DFT results

Q: What does HSE12 give for ordered Ga0.5Al0.5BP2 [P3m1]?
A: The theoretical min. direct gap is 1.702 eV.

Q: What does N12 give for Ga4B3N6P [R3m] (on the lattice of Al4B3N6P)?
A: The theoretical min. direct gap is 1.330 eV.

Task: estimate the AM05 result for TlHgCsCl6 [P312] (ε = +3% along [11-20], all other strain components zero).
Answer: theoretical min. direct gap 2.085 eV

Task: estimate the r²SCANh result for C6H10N2O4 [Ibam] (at 1.5 GPa).
Answer: theoretical min. direct gap 2.295 eV